Calculations on ScInGaAlO6 (space group R3) (-1.5% biaxial strain in the (0001) plane) with DFT-PBE yield a calculated smallest direct gap of 3.286 eV. Calculations on Ti2NbMo3 (space group Cmmm) (+2.4% biaxial strain in the (001) plane, other dimensions held) with DFT-PBEsol yield a near-Fermi-level density of states (DOS, window half-width ≈ 0.2 eV) of 1.095 states/eV per atom, an E(ε) − E(0) of 22.24 meV atom⁻¹ and a direction-averaged in-plane stress σip (positive for tension) of 9.500 GPa.